Simulation summary

Calculations on one K atom on free-standing monolayer h-BN with a Stone-Wales defect (where it lands from above) with r2SCAN+rVV10 (remark: the atom heals the defect) yield a q_Bader(K) of 0.17 e, a site-projected moment of K (Hirshfeld scheme) of 0.76 μ_B, a total magnetic moment of 1 μ_B, a minimum K–N distance of 3.54 Å and a minimum K–B distance of 3.56 Å.
Calculations on interstitial K in amorphous Al3O3N (charge: +1, configurational average over supercells) with DFT-r2SCAN (remark: a learned potential made the glass) yield a Bader charge on the potassium (K) atom at the migration transition state of 0.72 e, a total magnetic moment at the transition state of migration of 0 μ_B, a closest-atom distance from K in the transition-state configuration for migration of 2.33 Å and a transition-state strain energy of the glass matrix for migration of 2.79 eV.
Calculations on an extra K atom in amorphous Y2O3 (charge +1, mean over cells' lowest sites) with DFT-r2SCAN (remark: a learned potential made the glass) yield a q_Bader(K) of 0.77 e and a total magnetic moment of 0 μ_B.
Calculations on an extra K atom in amorphous Nb2O5 (charge +1, mean over cells) with DFT-r2SCAN (remark: a learned potential made the glass) yield a Bader charge on the potassium (K) atom at the migration transition state of 0.82 e, a total magnetic moment at the transition state of migration of 0 μ_B, a closest-atom distance from K in the transition-state configuration for migration of 2.40 Å and a transition-state strain energy of the glass matrix for migration of 1.08 eV.
Calculations on interstitial K in amorphous TaN (seeded in the largest open-volume sites and relaxed, site-averaged) with DFT-r2SCAN (remark: a learned potential made the glass) yield a Bader charge of K at rest of 0.67 e, a Bader atomic volume of K in the relaxed resting position of 14.1 Å3, a magnetic moment on K at its relaxed site of 0.0 μ_B and a separation of the potassium atom from its closest neighbor in the relaxed state of 2.48 Å.